DFT results

| crystal | symmetry | theory | total energy with respect to the Imm2 configuration with 37% unlike-atom pairs [meV per atom] |
|---|---|---|---|
| monoclinic scandium indium aluminum nitride Sc₂InAl₂N₅ | C2/c | PBEsol | 7.426 |